DFT results

Calculations on neutral La_i in LaFeSi in P4/nmm, #129 (24-atom cell) with r2SCAN yield a N(E) within ~0.4 eV of E_F of 0.645 states/eV per atom. Calculations on Fe_Co (site 1 of 4) in Co2Cu in P-3m1, #164 (4.17% Fe) with LDA yield a N(E) within ~0.4 eV of E_F of 0.994 states/eV per atom, a spin polarization around the Fermi energy of -40.86 %, a net spin magnetisation per cell of 36.77 μB and a largest local spin magnetic moment μ_spin of 2.476 μB.